Relaxed structures from a DFT study of Al on La's site next to Sr on La's site in La2O3 (P-3m1)

They can include metastable forms, forms that only their symmetry keeps from distorting, and reference structures, such as a clean host or a free molecule. Many lattices were held, and may come from another functional. Learned potentials proposed many of the starting structures, and made any amorphous part.

A supercell with the defect (1 Al, 46 La, 72 O and 1 Sr atoms, charge -1), relaxed in r2SCAN:
120
Lattice="0 13.6321 0 11.8057 -6.816 0 0 -6.816 -12.254" pbc="T T T"
O 4.237 -6.975 -12.162
O 7.875 -6.825 -12.213
O 9.844 -3.425 -12.231
O 2.003 -3.033 -12.153
O 3.927 0.042 -12.238
O 7.862 -0.034 -12.207
O 0.02 0.068 -12.226
O 5.903 3.416 -12.236
O 11.535 -0.2 -12.132
La 9.862 -7.943 -10.76
La 0.017 -4.535 -10.805
La 3.927 -4.532 -10.787
La 7.896 2.237 -10.755
La 1.954 5.721 -10.797
La 5.922 -7.954 -10.734
La 7.865 -4.589 -10.734
La 11.771 -4.52 -10.731
La 1.978 -1.096 -10.742
La 5.903 -1.123 -10.745
La 9.827 -1.139 -10.729
La 3.977 2.308 -10.747
O 1.972 -5.65 -10.153
O 7.936 -9.14 -10.117
O 11.793 -9.08 -10.073
O 9.842 -5.681 -10.06
O 3.972 -2.266 -10.057
O 7.817 -2.335 -10.098
O 5.917 1.142 -10.087
O 9.853 1.168 -10.054
O 1.971 1.251 -10.084
O 3.906 4.544 -10.064
O 5.895 -5.652 -10.044
O 0.023 4.528 -10.031
O 5.938 -7.952 -8.269
O 9.812 -7.953 -8.322
O 7.862 -4.574 -8.276
O 0.017 -4.545 -8.315
O 3.927 -4.541 -8.3
O 1.987 -1.093 -8.276
O 5.931 -1.126 -8.305
O 9.821 -1.121 -8.262
O 3.967 2.276 -8.288
O 7.886 2.263 -8.284
O 1.96 5.747 -8.338
O 11.789 -4.54 -8.229
La 11.797 -9.067 -7.661
La 3.962 -2.26 -7.657
La 1.979 1.179 -7.662
La 3.908 4.575 -7.661
La 5.886 -5.68 -7.626
La 9.829 -5.702 -7.608
La 7.882 -2.305 -7.624
La 5.923 1.125 -7.635
La 9.867 1.153 -7.632
La 7.885 4.526 -7.641
La 0.023 4.575 -7.637
La 1.966 7.982 -7.649
O 11.746 -6.942 -6.195
O 3.998 0.001 -6.156
O 2.057 3.528 -6.237
O 7.907 -6.828 -6.075
O 1.966 -3.38 -6.119
O 5.869 -3.372 -6.1
O 9.733 -3.368 -6.14
O 5.914 3.391 -6.089
O 9.868 3.414 -6.108
O 0.022 6.828 -6.114
O 3.944 6.811 -6.105
O 7.812 0.02 -6.049
Sr 11.773 -4.518 -4.773
La 1.953 -1.127 -4.739
La 3.947 2.297 -4.728
La 9.843 -7.941 -4.606
La 7.914 -4.559 -4.568
La 3.945 -4.502 -4.586
La 9.859 -1.156 -4.578
La 5.914 -1.126 -4.612
La 7.85 2.251 -4.577
La 1.969 5.696 -4.616
La 5.898 5.675 -4.586
La 0 9.119 -4.587
O 1.985 1.145 -4.181
O 1.977 7.99 -3.951
O 9.852 -5.686 -3.903
O 7.884 -2.282 -3.917
O 3.872 -2.215 -3.929
O 9.845 1.136 -3.932
O 5.831 1.178 -3.908
O 3.941 4.49 -3.92
O 7.858 4.529 -3.934
O 0.017 4.558 -3.929
O 5.905 7.958 -3.933
O 0.069 11.4 -3.912
Al 1.961 1.155 -2.376
O 5.93 -1.142 -2.202
O 1.983 5.728 -2.201
O 9.819 5.655 -2.184
O 0.005 9.135 -2.152
O 7.914 -4.565 -2.106
O 9.878 -1.159 -2.115
O 1.968 -0.633 -2.135
O 3.512 2.045 -2.131
O 7.834 2.245 -2.129
O 5.876 5.666 -2.133
O 3.942 9.151 -2.147
O 0.441 2.032 -2.035
La 9.98 -5.705 -1.524
La 7.887 -2.281 -1.498
La 3.901 -2.142 -1.504
La 5.782 1.115 -1.494
La 9.851 1.143 -1.497
La 0.097 4.452 -1.537
La 3.858 4.472 -1.497
La 7.861 4.532 -1.504
La 1.972 7.988 -1.511
La 5.9 7.959 -1.497
La 0.042 11.471 -1.495
O 10.001 -3.496 -0.08
O 5.743 3.315 -0.092
O 1.967 10.428 -0.107

A supercell with the defect (47 La, 72 O and 1 Sr atoms, charge -1), relaxed in r2SCAN:
120
Lattice="0 13.6321 0 11.8057 -6.816 0 0 -6.816 -12.254" pbc="T T T"
O 9.828 -3.42 -12.252
O 0.004 0.024 -12.251
O 3.932 0.023 -12.252
O 5.912 3.395 -12.252
O 9.825 -10.213 -12.236
O 4.024 -6.869 -12.195
O 7.888 -6.82 -12.248
O 5.915 -3.397 -12.236
O 1.968 -3.295 -12.197
O 11.718 -0.053 -12.196
O 7.852 -0.005 -12.248
O 1.968 3.388 -12.238
La 11.803 -11.351 -10.763
La 3.938 -4.535 -10.762
La 1.968 5.688 -10.763
La 9.823 -7.954 -10.742
La 5.879 -7.941 -10.746
La 7.879 -4.54 -10.741
La 1.968 -1.15 -10.741
La 5.918 -1.138 -10.741
La 9.862 -1.126 -10.747
La 0.009 2.265 -10.736
La 3.926 2.264 -10.735
La 7.864 2.276 -10.74
O 7.859 -9.09 -10.076
O 11.79 -9.08 -10.071
O 1.968 -5.668 -10.118
O 5.91 -5.665 -10.076
O 9.843 -5.682 -10.071
O 3.951 -2.264 -10.071
O 7.883 -2.274 -10.077
O 1.968 1.134 -10.056
O 5.897 1.134 -10.071
O 9.831 1.15 -10.077
O 0.014 4.53 -10.072
O 3.922 4.53 -10.071
O 9.818 -7.957 -8.296
O 5.887 -7.943 -8.293
O 0.001 -4.539 -8.315
O 3.934 -4.539 -8.314
O 7.877 -4.545 -8.292
O 1.967 -1.141 -8.281
O 5.923 -1.141 -8.296
O 9.854 -1.127 -8.294
O 0.005 2.267 -8.28
O 3.93 2.267 -8.279
O 7.864 2.271 -8.292
O 1.968 5.705 -8.319
La 1.968 7.968 -7.653
La 11.796 -9.081 -7.635
La 5.901 -5.672 -7.642
La 9.844 -5.688 -7.629
La 3.944 -2.264 -7.635
La 7.891 -2.273 -7.64
La 1.968 1.129 -7.613
La 5.896 1.128 -7.629
La 9.84 1.144 -7.642
La 0.018 4.543 -7.635
La 3.918 4.544 -7.635
La 7.85 4.543 -7.64
O 11.76 -6.844 -6.16
O 3.98 -0.028 -6.16
O 1.967 3.473 -6.165
O 7.855 -6.82 -6.123
O 1.966 -3.432 -6.13
O 5.907 -3.418 -6.129
O 9.829 -3.398 -6.128
O 7.887 -0.004 -6.123
O 5.912 3.418 -6.128
O 9.834 3.397 -6.129
O 0.009 6.839 -6.126
O 3.925 6.839 -6.126
La 9.831 -7.956 -4.626
La 3.933 -4.544 -4.619
La 7.868 -4.546 -4.618
La 11.8 -4.537 -4.598
La 1.968 -1.138 -4.598
La 5.91 -1.14 -4.627
La 9.838 -1.133 -4.618
La 3.939 2.278 -4.597
La 7.873 2.27 -4.618
La 1.968 5.697 -4.628
La 5.903 5.684 -4.619
La 0.002 9.089 -4.619
O 1.967 1.14 -4.083
O 9.83 -5.689 -3.973
O 3.947 -2.272 -3.973
O 7.878 -2.277 -3.957
O 5.911 1.127 -3.973
O 9.838 1.137 -3.953
O 7.864 4.54 -3.957
O 11.793 4.545 -3.972
O 0.005 4.559 -3.972
O 3.931 4.559 -3.973
O 5.903 7.952 -3.954
O 1.967 7.964 -3.949
O 7.873 -4.545 -2.172
O 11.748 -4.508 -2.187
O 1.968 -1.201 -2.187
O 5.912 -1.139 -2.183
O 9.84 -1.135 -2.171
O 3.994 2.308 -2.187
O 7.868 2.271 -2.172
O 11.804 2.278 -2.174
O 1.968 5.691 -2.185
O 5.901 5.681 -2.172
O 9.829 5.677 -2.183
O 3.937 9.093 -2.174
La 9.848 -5.682 -1.519
La 3.932 -2.261 -1.518
La 7.875 -2.273 -1.51
Sr 1.967 1.138 -1.507
La 5.892 1.134 -1.517
La 9.84 1.14 -1.506
La 0.01 4.539 -1.518
La 3.925 4.54 -1.518
La 7.868 4.543 -1.51
La 1.968 7.958 -1.508
La 5.9 7.953 -1.505
La 0.003 11.37 -1.518
